First-principles data

A Ga atom (bonded to 4 O; 2.89 Å from the defect) at an O vacancy (charge +2; the missing O was bonded to 1 In, 1 Ga and 1 Zn; nearest metals In at 2.6 Å, Zn at 2.7 Å, Zn at 2.8 Å, Ga at 2.9 Å and In at 3.1 Å) in amorphous phase of InGaZnO4 (270 K/ps quench) was studied in r2SCAN (remark: such values missed their lab check; a learned potential made the glass; includes a lasting rearrangement of the glass), where its quadrupole coupling C_Q of ⁷¹Ga equals 17.7 MHz and its field-gradient asymmetry η equals 0.56.